First-principles data

At the LDA level, a film with its surfaces parallel to the (110) planes of CuHfSc2 (about 9 Å thick (on the ordered crystal's own axes)) shows a N(E) within ~0.2 eV of EF of 1.109 states/eV per atom.
According to PBEsol, the (11-20) surface of Nb4GaC2P (P-6m2) (4.8 Å film) has a N(E) within ~0.2 eV of EF of 0.639 states/eV per atom.
At the HSE06+D3(BJ) level, Bi3Te4 (R-3m) (remark: doubtful) shows a N(E) within ~0.2 eV of EF of 0.416 states/eV per atom.
According to BEEF-vdW, the ZnTaTi2 (110) surface (P4/mmm) (6.8 Å film) (remark: doubtful: the cells may differ in a second way, such as a distortion that only some of them made, so their differences needn't come from the stated change) has a N(E) within ~0.2 eV of EF of 1.295 states/eV per atom.
According to AM05, the Al4CuPdY2 (010) surface (Amm2) (6.4 Å film) has a N(E) within ~0.2 eV of EF of 0.787 states/eV per atom.
At the PBEsol level, a film with its surfaces parallel to the (0001) planes of RuV2 (about 13 Å thick ({111} on the underlying cubic axes), with Ta for the outermost V) shows a N(E) within ~0.2 eV of EF of 0.804 states/eV per atom.
According to HSEsol, Zr4N5 (C2/m) has a N(E) within ~0.2 eV of EF of 0.180 states/eV per atom.
At the r2SCAN level, a (110) film of Pd8Te (about 12 Å thick, with Cu for the outermost Pd) shows a N(E) within ~0.2 eV of EF of 0.471 states/eV per atom.
At the HSE12s level, the (001) surface of NiCuAl (Cmcm) (9.5 Å film) shows a N(E) within ~0.2 eV of EF of 0.309 states/eV per atom.
According to WC, the (10-10) surface of VCu2 (P6/mmm) (7.2 Å film) has a N(E) within ~0.2 eV of EF of 0.990 states/eV per atom.
At the OFR2 level, Al5Pd2Zr (I4/mmm) shows a N(E) within ~0.2 eV of EF of 0.203 states/eV per atom.
According to PBEsol, the LaO (110) surface (I-43m) (10.5 Å film) has a N(E) within ~0.2 eV of EF of 0.754 states/eV per atom.